Simulation summary

formula; symmetry; case; method; remark; result
Heusler SnRu2Zr; -; biaxial ε_∥ = -0.5%, (001) plane; HSE06; -; "energy relative to the unstrained cell 1.104 meV/atom; mean in-plane stress, positive in tension -2.192 GPa"
hexagonal CoHfP; P-62m, no. 189; -; HSE06; -; calculated band gap 0.00 eV
trigonal Al4In2P3Sb3; P3m1, no. 156; -; MACE-MPA-0 (machine-learned potential); -; bulk modulus 61 GPa
tetragonal Cu2YGeSi; I4mm, no. 107; -; HSE06; without LO-TO splitting; highest zone-center phonon frequency 381 cm-1